First-principles data

Task: estimate the r2SCAN+rVV10 result for Y2HfTe4S (space group Pnma).
Answer: E_form -1.5 eV atom⁻¹